First-principles data

Compound & Space group & System & Theory & Remark & Result \\
\hline
3C-SiC:As (F-43m, [As] = 3.0×10²¹ cm⁻³, 6.25% of C sites) & - & neutral dopants in a periodic supercell, undoped r2SCAN lattice parameters, without SOC & r²SCAN & not checked against measurements & number of free electrons per dopant atom 1 \\
surface reaction Mo(NH)(OH)Cl(ads) → Mo(NH)(OH)(ads) + Cl(ads) on the Mo/N-terminated (001) plane of β-Mo$_{2}$N & - & - & harmonic transition-state theory on rev-vdW-DF2 & this method missed its lab check on barriers & log10 k$_{fwd}$ (s⁻¹) at 200 °C 11.6; log10 k$_{fwd}$ (s⁻¹) at 300 °C 11.8; log10 k$_{fwd}$ (s⁻¹) at 400 °C 11.9; log10 of the site-normalized backward rate constant in s⁻¹ at unit coverages, 300 °C 9.2 \\
α-PbO2-type TiO2 with 2 Gd for Ti and 1 O vacancy in 8 formula units & - & lowest arrangement found, stress-free, space group P1 & HSE06 on r2SCAN+rVV10 geometries & not checked against measurements; the α-PbO2-type cell is probably only metastable; the α-PbO2-type cell is partly reconstructed; the α-PbO2-type cell's phonons weren't tested; 4f levels left out & theoretical E$_{gap}$ 4.6 eV \\
gas-phase dissociative electron attachment e⁻ + NEt3 → CH3CH2N(CH2)CH2CH3⁻ + CH3 & - & parent molecule: triethylamine & B2GP-PLYP-D3(BJ)//ωB97X-D3(BJ) & not checked against measurements & thermochemical reaction threshold ΔE(0 K) 3.50 eV \\
Si–N bond cleavage by HF together with H$_{3}$O⁺ in the silicon nitride cluster model Si(NH$_{2}$)(OH)$_{2}$-N(SiH$_{3}$)$_{2}$ in aqueous solution & - & associative mechanism, 3 additional explicit waters, preformed etchant complex at 1 mol/L & ωB97M-V/SMD//B3LYP-D4 & this method missed its lab check & G(reactant complex) − G(separated reactants) at 25 °C -14.5 kJ mol⁻¹; first transition-state free energy with respect to infinitely separated reactants (silicon–fluorine bond formation and hydrogen transfer, 25 °C) -3.6 kJ mol⁻¹; relative Gibbs energy of intermediate 1 (adduct, 25 °C, separated reactants = 0) -41.5 kJ mol⁻¹; ΔG of TS2 vs. separated reactants (H transfer, 25 °C) -15.8 kJ mol⁻¹; relative Gibbs energy of the adduct INT2 (25 °C, separated reactants as zero) -53.2 kJ mol⁻¹; TS3 free energy vs. free reactants (Si-N bond rupture, 25 °C) -39.0 kJ mol⁻¹ \\
anatase TiO2 with 4 Ce for Ti in 8 formula units & - & one quasi-random cell, stress-free & LDA & the same calculation in r2SCAN+rVV10 missed its lab check; the rutile cell is partly reconstructed; the anatase cell is probably only metastable; the anatase cell is partly reconstructed; these methods wrongly put other TiO2 phases below rutile & relative energy (rutile = 0) -137.9 meV per formula unit \\
wurtzite ZnO & P6$_{3}$mc & As substituting for Zn, charge state +3 & r2SCAN + T-matrix & not checked against measurements; the defect's scattering is probably a little low; a weak resonance can come from the cell's size & ν$_{res}$ for phonon scattering 5.5 THz \\
the gas-phase dissociative electron attachment e⁻ + SbClBr → SbBr⁻ + Cl & - & - & ωB97M-V//ωB97X-D3(BJ) & not checked against measurements & thermochemical reaction threshold ΔE(0 K) 1.58 eV \\